{"compound": "Hg1 O3 Pb1", "space_group": "R-3, No. 148", "method": "PBEsol", "remark": "without LO-TO splitting", "highest Γ-point phonon frequency [cm-1]": 500}
{"compound": "Ag1 Cu1 Sn1", "space_group": "I4/mmm, No. 139", "method": "PET-OMAD-S (machine-learned potential)", "remark": "without LO-TO splitting", "highest Γ-point phonon frequency [cm-1]": 182}
{"compound": "Hf2 Mo1 Pt1 Si2", "space_group": "Pmn21, No. 31", "method": "PET-MAD-S 1.6 (machine-learned potential)", "remark": "without LO-TO splitting", "highest Γ-point phonon frequency [cm-1]": 396}
{"compound": "In2Al3P4Sb", "space_group": "R3m", "method": "PBEsol", "remark": "without LO-TO splitting", "highest Γ-point phonon frequency [cm-1]": 437}